First-principles data

PET-MAD-S 1.6 (machine-learned potential) predicts that indium gallium aluminum phosphide (InGa4AlP6) (space group No. 25) has a volume of 21.1 Å³ per atom.
HSE06 hybrid DFT gives intermetallic ZnY2Pd3 (space group No. 123) ((001) plane strained biaxially by +2%) a calculated band gap of 0.00 eV.
rVV10 gives titanium tungsten selenide (TiWSe4) (space group No. 10) a bulk modulus of 44 GPa.
GGA-PBEsol gives MnNi3Cu3 (space group I4mm) a formation energy of 0.09 eV per atom.
r2SCAN meta-GGA gives silver silicide (Ag8Si) (space group No. 139) a density of 9.677 g/cm³, a mean distance to the nearest neighbour of 2.851 Å, a lattice constant a of 8.647 Å, a lattice constant c of 4.090 Å and a mean distance from the Ag site to its 12 nearest neighbours of 2.888 Å.
rVV10 gives MnTaSe3 (space group P21/m) (at 2 GPa) a net magnetic moment of 0.00 μB per atom.
MACE-MPA-0 (machine-learned potential) gives Hf3InP (space group Cmcm) (+0.8% uniaxial strain along [010]) a volume of 20.7 Å³ per atom.
GGA-PBEsol predicts that intermetallic IrRh6In (space group No. 123) (uniaxial strain ∥ [001]: -1.5%) has a density of states within about 0.2 eV of the Fermi level of 0.882 states/eV per atom, an energy relative to the unstrained cell of 2.716 meV/atom and a uniaxial stress, positive in tension of -4.013 GPa.
HSE06 hybrid DFT gives tungsten cobalt palladium silicide (W2CoPd2Si4) (space group No. 156) a density of states within about 0.2 eV of the Fermi level of 0.394 states/eV per atom.
GGA-PBEsol gives FeCo5Au2N2 (space group I4/mmm) a density of states within about 0.2 eV of the Fermi level of 0.923 states/eV per atom, a spin polarisation near the Fermi level of -66.03 % and a largest spin moment on one atom of 2.406 μB.
HSE06+D3 predicts that Bi4Te4SeS (space group No. 10) (-2.25% axial strain along [010] at fixed cross-section) has a calculated smallest direct gap of 0.721 eV, an energy relative to the unstrained cell of 4.125 meV/atom and a uniaxial stress, positive in tension of -1.847 GPa.
PET-OMat-S (machine-learned potential) predicts that cobalt aluminum gallium silicide (Co6AlGaSi4) (space group No. 191) has a volume of 12.9 Å³ per atom.
SevenNet-l3i5 (machine-learned potential) predicts that scandium oxide (Sc2O) (space group No. 164) has a formation energy of -1.90 eV per atom.
GGA-PBEsol predicts that SrCuSe2 (space group P4/mmm) has a volume of 24.3 Å³ per atom.
rigid-ion Morse (force field) gives barium strontium zirconium oxide (Ba2SrZr3O9) (space group No. 25) (remark: doubtful) a lowest optical phonon at the zone centre (negative if imaginary) of 69.75 cm⁻¹.
HSE06 hybrid DFT gives calcium lanthanum yttrium telluride (CaLaY2Te4) (space group No. 10) (uniaxial strain ∥ [001]: +1.6%) a density of states within about 0.2 eV of the Fermi level of 0.454 states/eV per atom.
MS-B86bl predicts that calcium platinum aluminum silicide (CaPt2AlSi) (space group No. 129) has a density of states within about 0.2 eV of the Fermi level of 0.542 states/eV per atom.
BEEF-vdW predicts that intermetallic Hf2MoPt (space group No. 123) (remark: without LO-TO splitting) has a highest zone-center phonon frequency of 195 cm⁻¹.
HSEsol gives Ge3SeTe2 (space group I4/mmm) a calculated smallest direct gap of 0.398 eV and a median energy of the optical transitions of 1.571 eV.
MACE-MPA-0 (machine-learned potential) predicts that beryllium mercury sulfide (BeHg3S4) (space group No. 215) has a longitudinal speed of sound in a polycrystal of 3.607 km/s, a transverse speed of sound in a polycrystal of 1.828 km/s and an elastic Debye temperature of 214.2 K.
r2SCAN meta-GGA predicts that Ga2AlP3 (space group Cm) (Cm order with 44% unlike pairs) has a volume of 20.3 Å³ per atom.
GGA-PBEsol predicts that barium yttrium carbide (Ba5YC6) (space group No. 12) (under an applied pressure of 1 GPa) (remark: doubtful: the result may have an error that comes from the set-up or the analysis) has a longest distance from Ba to its first shell of neighbours of 3.106 Å.
MACE-MPA-0 (machine-learned potential) predicts that ZnPb3Se2Te2 (space group Cmmm) has a formation energy of -0.42 eV per atom.
r2SCAN meta-GGA gives intermetallic ZrIr2Au (space group No. 123) (uniaxial strain ∥ [001]: -1%) a density of states within about 0.2 eV of the Fermi level of 0.719 states/eV per atom, a mean Fermi velocity of 3.528 10⁵ m/s, an energy relative to the unstrained cell of 1.097 meV/atom and a uniaxial stress, positive in tension of -2.408 GPa.